r2SCAN+U predicts that MnV5O12 in #5 has an electron mass (at 11° from c) of 2.8 m_e, an electron mass (at 11° from the normal to the bc plane) of 6.9 m_e and an electron mass (along b) of 14 m_e.